Simulation summary

[r²SCAN] C54 TiSi2(001) with 8.3 F atoms per nm², deposited at random and annealed, mean of 2 samples, 157 Å² surface cell, with a the shortest axis and c the longest (remark: the bare face reconstructs in this cell): avg. Si-F bond length, deposit–substrate = 1.66 angstrom, avg. Ti-F bond length, deposit–substrate = 1.92 angstrom
[r²SCAN] Pd/Si-terminated Fe2P-type Pd2Si(0001) with one adsorbed F atom per cell, cut with its top layer 1.75 Å above the next (Pd/Si) layer, termination variant 1, 145 Å² surface cell: avg. Si-F bond length, deposit–substrate = 1.63 angstrom